low-density amorphous structure of InGaZnO₄ at 5.24 grams per cubic centimetre, O atom (neighbours Ga at 1.85 Å (which has 4 O), Ga at 1.93 Å (5 O), Zn at 2.12 Å (4 O), In at 2.25 Å (6 O); 3.6 Å from the defect) at an O vacancy (charge 0; the missing O was bonded to 2 In and 1 Ga; nearest metals In at 1.7 Å, In at 1.8 Å, Ga at 2.2 Å, Ga at 2.9 Å and In at 3.4 Å)
functional: HSE06 on r2SCAN geometries
remark: such values missed their lab check; a learned potential made the glass; the sign means little, as η is near 1
C_Q(¹⁷O): 3.02 MHz
ηQ: 0.97

a-In–Ga–Zn–O with cation ratio In:Ga:Zn = 2:1:1, O atom (bonded to 2 In and 2 Ga at 1.92 to 2.29 Å), pristine structure from quench run 7
functional: r2SCAN
remark: such values missed their lab check; a learned potential made the glass
C_Q(¹⁷O): 2.08 MHz
ηQ: 0.77